Relaxed structures from a DFT study of Zn on Al's site near the interface of amorphous Al2O3 on amorphous InGa3Zn2O8

They can include metastable forms and reference structures, such as a clean host or a free molecule. Learned potentials proposed many of the starting structures, and made any amorphous part.

A periodic cell (Al51Ga30In10O158Zn21, charge -1), relaxed in r2SCAN:
270
Lattice="11 0 0 0 11 0 0 0 25.3497" pbc="T T T"
O 7.842 9.339 0.262
O 0.281 9.895 0.319
Ga 8.323 3.978 0.384
In 2.51 3.884 0.478
Zn 7.471 0.264 0.616
Zn 3.601 0.672 0.704
O 5.647 7.193 0.895
Ga 5.522 5.218 0.986
Ga 3.398 7.335 1.025
Ga 9.575 9.084 0.961
O 5.785 3.155 1.232
O 3.671 5.468 1.181
O 8.969 5.506 1.231
O 1.499 7.727 1.219
In 0 6.191 1.264
O 2.992 2.268 1.707
O 8.972 2.838 1.681
O 3.282 10.092 1.737
O 0.359 0.978 1.818
Zn 10.919 2.857 1.762
Zn 1.436 9.69 1.935
O 6.268 0.316 2.166
O 8.984 10.535 2.153
O 0.811 4.46 2.329
O 9.882 7.793 2.359
Ga 6.041 2.052 2.633
O 6.01 5.453 2.825
O 3.898 7.815 2.794
Zn 8.34 6.403 2.869
Ga 10.27 0.348 3.202
Ga 5.617 7.258 3.242
O 7.274 7.97 3.195
Zn 8.697 3.624 3.382
Ga 2.828 1.991 3.485
Ga 3.846 9.838 3.459
In 7.291 9.999 3.467
O 0.388 9.82 3.632
O 4.655 2.505 3.887
Zn 4.792 4.539 3.944
O 0.981 6.706 3.888
O 7.266 2.392 3.979
Ga 10.74 8.059 3.984
O 2.867 0.323 4.144
Ga 1.281 4.802 4.091
O 10.001 1.858 4.298
O 8.73 5.207 4.372
Zn 2.83 7.116 4.381
O 5.421 9.782 4.397
O 1.746 2.928 4.587
O 3.117 5.175 4.696
O 8.69 10.658 4.927
O 5.12 7.21 5.113
O 2.956 8.91 5.063
Zn 1.615 10.345 5.16
Ga 8.316 1.484 5.255
Ga 5.506 2.407 5.582
O 10.04 7.968 5.645
O 5.914 4.221 5.653
O 0.532 4.684 5.834
Zn 10.71 2.898 5.886
Ga 4.649 8.85 5.968
O 6.668 1.106 6.155
In 7.807 4.964 6.278
Zn 4.808 5.864 6.389
O 8.771 2.832 6.526
In 2.453 3.842 6.54
Zn 10.759 6.309 6.614
O 4.048 2.409 6.738
In 9.128 9.543 6.703
O 0.535 10.284 6.693
O 4.549 10.44 6.996
O 7.088 9.135 7.184
O 1.388 7.033 7.427
O 0.966 2.444 7.452
O 9.223 5.696 7.519
Ga 6.32 10.78 7.451
O 6.318 6.02 7.622
O 3.665 5.08 7.735
Ga 0.871 8.713 7.746
Zn 1.485 0.56 7.792
O 4.228 8.039 7.786
O 8.842 0.216 8.105
O 10.135 8.768 8.431
Ga 4.442 1.909 8.457
In 8.044 2.207 8.505
O 6.128 1.178 8.717
Zn 2.901 6.691 8.713
Ga 3.861 9.776 8.669
In 6.193 7.811 8.772
O 3.154 0.721 8.894
Ga 5.44 4.825 8.91
O 2.021 9.536 8.874
O 7.129 4.007 9.028
Ga 0.384 2.749 9.223
Zn 8.78 5.138 9.296
O 9.661 3.224 9.541
O 5.533 9.723 9.576
O 0.263 0.876 9.704
O 4.506 3.297 9.652
O 1.627 3.976 9.807
Ga 9.591 10.963 9.817
O 4.858 6.295 9.932
O 7.812 7.293 9.938
Ga 9.533 7.899 9.917
Zn 1.925 0.035 10.373
O 10.089 6.231 10.391
Zn 6.307 0.245 10.576
O 8.207 1.033 10.562
O 2.113 6.931 10.605
Ga 3.091 3.357 10.815
O 9.836 9.483 10.953
In 0.765 5.397 11.219
O 3.051 9.784 11.272
O 2.447 1.758 11.47
In 9.171 2.632 11.682
Zn 7.879 6.338 11.739
Ga 4.46 6.373 11.742
Ga 2.221 8.293 11.887
O 5.287 1.073 11.995
O 3.541 4.687 12.025
O 0.031 3.537 12.065
O 8.208 4.483 12.11
O 6.102 6.936 12.341
Zn 3.678 0.171 12.5
Ga 1.042 1.57 12.719
O 10.272 1.058 12.753
Ga 9.879 9.133 12.818
O 8.507 7.894 12.892
O 3.518 7.463 12.954
O 0.655 8.349 12.975
Ga 6.178 1.912 13.33
O 0.625 5.668 13.297
O 1.942 0.045 13.402
Ga 6.747 8.259 13.507
O 8.016 2.115 13.559
O 6.004 3.718 13.637
O 6.567 10.069 13.683
Al 7.836 4.14 13.814
Zn 4.135 4.192 13.762
Al 0.164 4.081 13.903
O 1.323 2.738 14.034
Al 0.712 7.087 14.283
O 9.724 10.083 14.379
Ga 9.438 0.994 14.538
O 9.51 3.956 14.57
O 7.527 5.65 14.757
Al 3.801 7.504 14.8
O 5.498 1.379 15.008
O 4.263 5.711 15.048
O 5.759 7.66 15.021
O 3.362 9.323 15.027
Al 1.989 10.482 15.048
O 2.135 6.825 15.235
Al 6.47 10.875 15.222
O 10.318 7.349 15.281
O 3.303 3.434 15.447
Al 5.961 5.755 15.684
O 8.057 0.412 15.842
Al 1.472 2.526 15.804
O 0.886 4.332 15.768
Al 2.565 5.145 15.837
Al 8.744 6.537 15.801
O 10.496 1.937 15.922
Al 9.955 9.044 15.867
O 2.249 0.937 15.994
O 8.278 8.324 16.006
O 0.689 9.676 15.978
Al 4.777 2.674 16.088
Al 9.729 3.619 16.408
O 5.728 9.862 16.428
O 5.806 4.09 16.513
Al 6.611 8.295 16.668
Al 4.071 9.398 16.659
O 9.296 5.293 16.88
O 4.092 7.693 16.99
O 8.099 2.869 17.093
O 6.767 6.532 17.085
Al 8.063 1.161 17.442
O 4.356 1.793 17.503
O 2.643 5.309 17.59
O 2.956 10.204 17.642
O 1.635 2.594 17.726
Al 1.185 9.671 17.708
Al 2.735 1.023 17.862
Al 6.89 3.886 17.923
Al 2.933 6.993 18.123
O 10.288 9.208 18.085
O 10.44 3.518 18.179
O 1.487 8.007 18.159
O 6.617 0.595 18.266
Al 1.267 4.352 18.366
O 6.965 8.652 18.379
O 0.991 0.247 18.549
O 9.428 0.803 18.498
Al 10.993 1.825 18.485
O 0.289 5.809 18.681
Al 9.556 5.184 18.782
Al 7.358 6.861 18.824
Al 10.853 7.537 18.866
O 7.743 4.974 18.965
O 9.125 7.02 18.972
Al 5.202 1.636 19.1
O 5.911 3.238 19.258
Al 6.493 10.111 19.289
Al 9.482 10.232 19.373
O 3.477 1.006 19.627
O 3.484 6.83 19.779
O 4.901 9.47 19.811
O 6.069 6.639 19.999
O 1.931 4.207 20.092
O 0.526 1.905 20.208
O 7.973 10.058 20.296
Al 1.026 0.175 20.454
O 5.842 0.82 20.586
Zn 6.167 4.778 20.568
O 9.882 4.862 20.583
O 0.222 7.729 20.614
O 2.198 9.8 20.601
Al 5 7.866 20.684
Al 3.833 10.59 20.66
Al 2.944 5.507 20.81
O 10.474 10.375 20.791
Al 1.287 3.032 21.267
Al 10.986 6.092 21.334
O 4.296 4.647 21.518
Al 1.798 8.21 21.526
O 1.715 6.258 21.843
Al 6.79 1.554 21.854
O 3.628 8.121 21.929
O 6.258 8.481 21.864
Al 7.606 9.523 21.96
O 8.411 2.33 22.071
Al 9.108 4.286 22.09
O 7.418 4.901 22.156
O 1.056 0.432 22.265
O 2.675 2.498 22.334
O 0.138 3.68 22.42
O 3.965 10.961 22.477
Al 10.672 10.229 22.609
Al 4.166 3.407 22.717
O 6.967 0.01 22.824
O 9.907 6.061 22.769
O 9.151 9.092 22.777
O 5.715 2.54 22.864
Al 2.517 0.846 23.056
O 0.879 8.87 23.05
Al 6.698 5.751 23.488
Al 4.289 7.855 23.511
O 5.113 6.358 23.64
Al 9.319 7.487 23.584
Al 5.358 10.713 23.586
Al 8.906 1.881 23.718
O 10.097 0.584 23.991
O 9.33 3.669 24.125
Al 0.113 3.949 24.121
O 7.679 7.097 24.131
O 5.361 9.105 24.298
O 4.095 3.46 24.487
O 2.928 7.969 24.647
O 2.159 0.532 24.718
Al 5.762 2.586 24.788
Al 1.118 8.401 24.79
O 5.161 0.853 24.915
O 7.571 1.899 24.888
O 6.713 4.594 24.916
O 0.987 5.181 24.986
O 10.346 7.705 25.015
Al 6.624 8.153 25.128
O 0.62 2.614 25.174
Al 0.479 0.748 25.309

A periodic cell (Al51Ga30In10O158Zn21, charge -1), relaxed in r2SCAN:
270
Lattice="11 0 0 0 11 0 0 0 25.3497" pbc="T T T"
O 7.819 9.322 0.239
Ga 8.321 3.899 0.321
O 0.233 9.863 0.298
Zn 7.423 0.261 0.646
Zn 3.586 0.639 0.636
In 2.478 3.877 0.557
O 5.594 7.203 0.807
Ga 9.539 9.062 0.946
Ga 5.513 5.244 0.986
Ga 3.384 7.334 1.012
O 3.66 5.469 1.214
In 10.945 6.155 1.237
O 1.471 7.703 1.194
O 5.77 3.157 1.253
O 8.922 5.43 1.306
O 2.978 2.219 1.708
O 8.917 2.791 1.695
O 3.259 10.085 1.723
O 0.329 0.914 1.807
Zn 10.861 2.797 1.776
Zn 1.404 9.713 1.901
O 6.227 0.313 2.189
O 8.94 10.509 2.155
O 0.785 4.409 2.329
O 9.852 7.774 2.342
Ga 6.022 2.053 2.646
O 5.986 5.483 2.827
O 3.881 7.816 2.797
Zn 8.297 6.417 2.862
Ga 10.241 0.314 3.194
O 7.234 7.977 3.188
Zn 8.618 3.704 3.317
Ga 5.584 7.268 3.304
Ga 3.82 9.825 3.445
Ga 2.813 1.964 3.486
In 7.258 9.997 3.483
O 0.365 9.789 3.621
O 4.633 2.508 3.895
Zn 4.765 4.539 3.924
O 0.949 6.678 3.88
O 7.244 2.418 3.993
Ga 10.712 8.034 3.967
Ga 1.259 4.779 4.084
O 2.85 0.3 4.154
O 10.01 1.812 4.308
O 8.703 5.229 4.387
Zn 2.79 7.106 4.367
O 5.384 9.764 4.406
O 1.741 2.911 4.597
O 3.096 5.17 4.692
O 8.655 10.653 4.933
O 2.919 8.888 5.075
Zn 1.575 10.321 5.142
Ga 8.32 1.499 5.237
O 5.099 7.211 5.151
Ga 5.514 2.427 5.575
O 5.906 4.243 5.646
O 10.037 7.968 5.646
O 0.524 4.672 5.837
Zn 10.724 2.871 5.863
Ga 4.599 8.85 5.982
O 6.67 1.122 6.155
In 7.807 4.967 6.288
Zn 4.808 5.843 6.402
O 8.776 2.842 6.521
In 2.453 3.841 6.536
Zn 10.75 6.301 6.602
O 4.062 2.421 6.744
In 9.13 9.55 6.7
O 0.517 10.282 6.694
O 4.544 10.437 7.011
O 7.098 9.145 7.218
O 0.974 2.431 7.448
Ga 6.32 10.789 7.429
O 9.212 5.726 7.534
O 1.362 7.033 7.45
O 6.311 6.025 7.645
O 3.655 5.079 7.75
Zn 1.504 0.551 7.775
O 4.213 8.047 7.815
Ga 0.86 8.718 7.752
O 8.853 0.229 8.1
Ga 4.454 1.917 8.459
In 8.052 2.205 8.492
O 10.129 8.806 8.46
O 6.135 1.169 8.722
Zn 2.9 6.696 8.701
Ga 3.862 9.786 8.696
In 6.187 7.821 8.787
O 3.161 0.735 8.899
Ga 5.45 4.829 8.933
O 2.013 9.561 8.865
O 7.138 4.001 9.023
Ga 0.391 2.741 9.211
Zn 8.794 5.122 9.3
O 9.67 3.223 9.537
O 5.518 9.718 9.621
O 0.258 0.88 9.716
O 4.522 3.296 9.668
O 1.638 3.969 9.801
Ga 9.596 10.948 9.805
Ga 9.521 7.903 9.923
O 4.878 6.291 9.967
O 7.798 7.316 9.976
Zn 1.92 0.06 10.367
O 10.087 6.238 10.394
Zn 6.318 0.254 10.579
O 8.223 1.026 10.572
O 2.133 6.943 10.6
Ga 3.098 3.36 10.82
O 9.809 9.483 10.978
In 0.78 5.409 11.183
O 3.039 9.809 11.268
O 2.466 1.755 11.48
In 9.195 2.617 11.674
Zn 7.855 6.335 11.742
Ga 4.449 6.377 11.769
Ga 2.223 8.311 11.871
O 5.325 1.051 12.045
O 0.042 3.555 12.044
O 3.538 4.686 12.043
O 8.207 4.473 12.08
O 6.093 6.951 12.383
Zn 3.702 0.168 12.501
O 10.318 1.076 12.787
Ga 1.094 1.559 12.762
Ga 9.877 9.136 12.838
O 3.508 7.5 12.966
O 8.52 7.868 12.954
O 0.657 8.368 12.958
O 0.688 5.69 13.272
Ga 6.193 1.89 13.397
O 2.002 0.06 13.46
Ga 6.755 8.288 13.518
O 8.042 2.127 13.584
O 6.004 3.706 13.614
Al 0.21 4.093 13.826
Zn 4.117 4.127 13.774
Al 7.848 4.112 13.779
O 6.582 10.085 13.752
O 1.445 2.813 13.997
Al 0.75 7.113 14.252
O 9.732 10.068 14.411
O 9.563 4.028 14.509
Ga 9.466 0.978 14.559
O 7.521 5.64 14.718
Al 3.779 7.543 14.821
O 4.225 5.731 14.982
O 5.783 7.652 15.05
O 5.539 1.405 15.116
O 3.434 9.34 15.091
Al 2.087 10.52 15.115
O 2.126 6.853 15.261
O 10.379 7.354 15.291
Al 6.5 10.883 15.302
O 3.341 3.467 15.531
Al 5.906 5.824 15.573
Al 8.808 6.558 15.634
O 10.608 1.945 15.83
Al 1.545 2.546 15.786
O 0.852 4.335 15.773
Al 2.56 5.171 15.84
O 8.098 0.413 15.882
Al 9.995 9.064 15.933
O 2.381 1.003 16.012
O 8.301 8.273 15.996
O 0.741 9.719 15.976
Al 4.84 2.725 16.207
Al 9.902 3.622 16.31
O 5.888 4.161 16.438
O 5.778 9.836 16.49
Al 6.656 8.259 16.688
O 9.112 5.25 16.807
Al 4.124 9.377 16.765
O 8.208 2.921 16.871
O 4.098 7.65 16.981
O 6.769 6.425 17.093
Al 7.442 4.481 17.268
Al 8.05 1.271 17.445
O 2.633 5.315 17.588
O 2.97 10.264 17.622
O 4.42 1.986 17.717
O 1.636 2.624 17.729
Al 1.228 9.7 17.707
Al 2.775 1.093 17.922
O 10.259 9.201 17.994
O 10.436 3.543 18.144
Al 2.932 6.992 18.132
O 1.495 8.023 18.144
O 6.648 0.677 18.308
O 9.449 0.871 18.443
Al 1.271 4.362 18.378
O 6.978 8.595 18.391
O 0.98 0.267 18.523
Al 0.005 1.849 18.492
O 0.247 5.81 18.591
Al 10.844 7.54 18.821
O 7.705 4.88 18.942
Al 9.562 5.131 18.892
Al 7.373 6.874 18.866
O 9.124 6.959 18.993
Al 5.263 1.557 19.293
Al 6.408 10.074 19.343
Al 9.505 10.296 19.308
O 4.718 9.264 19.514
O 3.343 1.022 19.691
O 3.49 6.735 19.767
O 6.076 6.637 20.022
O 1.868 4.235 20.115
O 0.51 1.926 20.206
O 6.038 2.938 20.159
Zn 5.825 4.832 20.235
O 8.017 10.072 20.193
Al 1.103 0.2 20.425
O 5.608 0.283 20.496
O 0.232 7.739 20.548
O 9.917 4.822 20.622
Al 4.931 7.87 20.61
O 2.212 9.78 20.576
Al 3.915 10.538 20.595
O 10.523 10.384 20.713
Al 2.864 5.521 20.863
Al 1.252 3.029 21.3
Al 10.962 6.145 21.319
Al 1.786 8.243 21.508
O 4.203 4.656 21.557
O 6.209 8.682 21.647
Al 6.882 2.947 21.709
O 1.665 6.306 21.87
O 3.611 8.107 21.888
Al 7.636 9.603 21.858
O 8.505 2.422 22.124
O 7.361 4.692 22.135
O 1.057 0.424 22.237
Al 9.262 4.288 22.258
O 2.636 2.493 22.363
O 0.153 3.719 22.475
Al 10.68 10.207 22.536
O 3.956 10.943 22.481
O 9.833 6.147 22.663
O 9.155 9.064 22.662
Al 4.077 3.43 22.781
O 5.678 2.636 22.931
O 7.197 -0.001 22.953
Al 2.517 0.807 23.043
O 0.866 8.859 23.028
Al 8.452 1.238 23.46
Al 6.679 5.697 23.458
O 5.127 6.395 23.512
Al 9.281 7.519 23.544
Al 4.269 7.886 23.48
Al 5.447 10.779 23.461
O 10.005 0.437 23.887
O 7.64 7.087 24.046
O 9.325 4.044 24.144
Al 0.071 3.9 24.191
O 5.388 9.135 24.18
O 4.028 3.452 24.544
O 2.918 7.972 24.63
O 2.101 0.512 24.702
Al 5.73 2.602 24.82
Al 1.092 8.379 24.772
O 5.179 0.848 24.877
O 7.582 1.917 24.877
O 6.657 4.586 24.91
O 0.999 5.13 25.018
O 10.308 7.675 24.986
Al 6.595 8.16 25.05
O 0.5 2.542 25.195
Al 0.395 0.708 25.253

A periodic cell (Al51Ga30In10O158Zn21, charge -1), relaxed in HSE06:
270
Lattice="11 0 0 0 11 0 0 0 25.3497" pbc="T T T"
Ga 8.36 3.905 0.234
O 7.836 9.376 0.247
O 0.23 9.915 0.274
In 2.514 3.915 0.433
Zn 7.455 0.296 0.682
Zn 3.567 0.71 0.663
O 5.765 7.216 0.945
Ga 9.547 9.089 0.945
Ga 5.543 5.25 0.964
Ga 3.29 7.339 1.015
O 3.683 5.508 1.105
O 5.75 3.159 1.218
O 8.925 5.459 1.194
In 10.924 6.183 1.223
O 1.429 7.734 1.192
O 8.984 2.834 1.616
O 0.327 0.98 1.74
O 2.934 2.316 1.693
Zn 10.932 2.877 1.67
O 3.244 10.161 1.752
Zn 1.396 9.788 1.88
O 6.264 0.345 2.218
O 8.954 10.533 2.168
O 0.736 4.493 2.347
O 9.851 7.793 2.343
Ga 6.025 2.09 2.635
O 3.876 7.845 2.728
O 5.98 5.461 2.808
Zn 8.3 6.413 2.817
Ga 10.257 0.391 3.137
Ga 5.603 7.287 3.131
Zn 8.668 3.669 3.278
O 7.262 7.981 3.263
Ga 2.807 2.034 3.475
Ga 3.817 9.898 3.456
In 7.273 10.002 3.495
O 0.351 9.853 3.597
O 4.635 2.54 3.881
O 0.972 6.746 3.913
O 7.263 2.445 3.959
Zn 4.775 4.583 3.952
Ga 10.721 8.084 3.957
Ga 1.245 4.84 4.085
O 2.837 0.374 4.151
O 9.992 1.837 4.289
O 8.706 5.216 4.333
Zn 2.844 7.135 4.33
O 5.388 9.802 4.389
O 1.722 2.958 4.587
O 3.084 5.184 4.683
O 5.041 7.217 5.047
O 2.928 8.941 5.017
O 8.609 10.68 4.973
Zn 1.569 10.348 5.119
Ga 8.3 1.522 5.224
Ga 5.474 2.453 5.575
O 10.051 8.031 5.639
O 5.902 4.255 5.655
O 0.519 4.71 5.833
Zn 10.711 2.913 5.856
Ga 4.606 8.852 5.925
O 6.643 1.168 6.143
In 7.81 4.966 6.228
Zn 4.819 5.918 6.396
O 8.765 2.849 6.512
In 2.445 3.88 6.513
Zn 10.745 6.346 6.592
O 4.033 2.441 6.742
In 9.121 9.574 6.71
O 0.573 10.306 6.716
O 4.542 10.433 6.978
O 7.102 9.176 7.233
Ga 6.305 10.812 7.384
O 0.964 2.486 7.453
O 9.19 5.726 7.481
O 1.337 7.063 7.479
O 6.317 6.038 7.633
O 3.655 5.099 7.724
Zn 1.5 0.617 7.764
O 4.231 8.038 7.75
Ga 0.861 8.754 7.781
O 8.865 0.255 8.105
Ga 4.439 1.917 8.448
In 8.041 2.212 8.491
O 10.12 8.831 8.469
Ga 3.867 9.77 8.641
O 6.119 1.161 8.706
Zn 2.881 6.703 8.7
In 6.184 7.829 8.771
O 3.151 0.722 8.869
Ga 5.429 4.839 8.904
O 2.051 9.502 8.915
O 7.111 3.997 9.008
Ga 0.373 2.75 9.22
Zn 8.776 5.13 9.247
O 9.651 3.223 9.54
O 4.485 3.301 9.643
O 5.48 9.697 9.615
O 0.265 0.882 9.704
O 1.609 3.963 9.845
Ga 9.598 10.96 9.81
O 4.862 6.299 9.949
Ga 9.504 7.914 9.923
O 7.786 7.315 9.964
Zn 1.942 0.04 10.354
O 10.064 6.241 10.379
Zn 6.296 0.243 10.562
O 8.219 1.028 10.572
O 2.111 6.907 10.631
Ga 3.085 3.351 10.827
O 9.796 9.485 10.986
In 0.731 5.402 11.199
O 2.997 9.794 11.333
O 2.456 1.745 11.496
In 9.178 2.608 11.687
Zn 7.848 6.321 11.744
Ga 4.448 6.363 11.754
Ga 2.21 8.277 11.894
O 3.578 4.662 12.038
O 5.328 1.02 12.06
O 0.007 3.549 12.06
O 8.194 4.453 12.113
O 6.083 6.931 12.389
Zn 3.694 0.143 12.53
O 10.314 1.067 12.802
Ga 1.091 1.536 12.783
Ga 9.869 9.113 12.846
O 8.507 7.861 12.949
O 3.507 7.461 12.97
O 0.64 8.331 12.979
O 0.665 5.656 13.291
Ga 6.207 1.855 13.402
O 1.99 0.055 13.501
Ga 6.749 8.254 13.534
O 8.047 2.095 13.596
O 6.014 3.664 13.661
Al 0.178 4.064 13.84
Zn 4.139 4.135 13.775
Al 7.844 4.093 13.809
O 6.581 10.049 13.775
O 1.407 2.793 14.021
Al 0.729 7.074 14.271
O 9.737 10.042 14.425
Ga 9.464 0.957 14.569
O 9.549 3.996 14.551
O 7.519 5.626 14.742
Al 3.77 7.501 14.814
O 4.231 5.709 15.012
O 5.545 1.369 15.11
O 5.782 7.626 15.072
O 3.41 9.301 15.08
Al 2.054 10.478 15.138
O 2.121 6.813 15.259
O 10.357 7.311 15.308
Al 6.503 10.85 15.315
O 3.339 3.442 15.514
Al 5.912 5.804 15.606
Al 8.789 6.522 15.696
Al 1.522 2.519 15.804
O 0.855 4.302 15.825
O 8.096 0.384 15.904
O 10.59 1.915 15.854
Al 2.561 5.14 15.855
Al 9.99 9.018 15.934
O 2.339 0.962 16.032
O 8.303 8.249 16.035
O 0.724 9.665 16.015
Al 4.849 2.713 16.165
Al 9.887 3.583 16.354
O 5.896 4.137 16.454
O 5.77 9.806 16.501
Al 6.651 8.233 16.719
Al 4.112 9.346 16.729
O 9.092 5.199 16.842
O 8.194 2.876 16.928
O 4.098 7.636 17.008
O 6.778 6.405 17.12
Al 7.432 4.439 17.321
Al 8.061 1.224 17.471
O 4.405 1.929 17.634
O 2.641 5.306 17.598
O 2.959 10.201 17.619
Al 1.207 9.638 17.748
O 1.644 2.583 17.752
Al 2.775 1.031 17.896
O 10.281 9.153 18.066
O 10.436 3.492 18.18
Al 2.941 6.972 18.16
O 1.487 7.975 18.215
O 6.64 0.609 18.323
Al 1.283 4.342 18.366
O 6.984 8.574 18.421
O 9.461 0.829 18.479
Al 0.027 1.819 18.527
O 1.003 0.227 18.566
O 0.226 5.745 18.608
Al 7.366 6.834 18.909
Al 10.853 7.459 18.937
O 7.71 4.847 18.985
Al 9.558 5.092 18.96
O 9.119 6.919 19.038
Al 5.225 1.541 19.19
Al 9.535 10.249 19.331
Al 6.477 10.059 19.362
O 3.492 0.937 19.642
O 4.821 9.352 19.64
O 3.514 6.794 19.795
O 6.01 2.845 20.096
O 1.959 4.254 20.08
O 6.085 6.602 20.063
O 0.583 1.903 20.237
O 8.046 10.062 20.235
Al 1.089 0.152 20.465
Zn 6.148 4.734 20.548
O 5.785 0.431 20.631
O 2.226 9.761 20.613
O 9.862 4.745 20.697
O 0.26 7.55 20.659
Al 4.991 7.859 20.655
O 10.535 10.331 20.745
Al 3.917 10.507 20.672
Al 2.97 5.524 20.873
Al 1.395 3.036 21.255
Al 6.612 1.862 21.463
Al 0.092 5.88 21.526
Al 1.803 8.167 21.538
O 4.283 4.666 21.598
O 6.251 8.668 21.727
O 1.815 6.292 21.944
O 3.663 8.144 21.919
Al 7.665 9.594 21.907
O 8.297 2.361 21.98
Al 8.929 4.249 22.168
O 7.317 4.945 22.174
O 1.068 0.396 22.266
O 2.745 2.399 22.269
O 0.5 3.973 22.404
O 3.994 10.91 22.502
Al 10.688 10.189 22.569
Al 4.162 3.363 22.71
O 9.168 9.073 22.708
O 9.893 6.066 22.804
O 7.186 0.098 22.888
O 5.67 2.443 22.862
Al 2.543 0.784 23.04
O 0.874 8.847 23.04
Al 8.493 1.376 23.458
Al 6.654 5.792 23.517
Al 4.272 7.956 23.529
Al 5.461 10.795 23.533
Al 9.31 7.498 23.552
O 5.114 6.479 23.714
O 10.005 0.498 23.86
O 9.325 3.778 23.963
Al 0.085 3.975 24.067
O 7.666 7.14 24.087
O 5.415 9.171 24.248
O 4.077 3.442 24.468
O 2.122 0.54 24.696
O 2.915 8.06 24.668
Al 5.747 2.586 24.786
Al 1.076 8.421 24.783
O 5.18 0.85 24.927
O 7.569 1.927 24.879
O 6.685 4.589 24.892
O 0.961 5.157 25.026
O 10.308 7.724 25.003
O 0.553 2.603 25.083
Al 6.628 8.183 25.1
Al 0.407 0.766 25.203
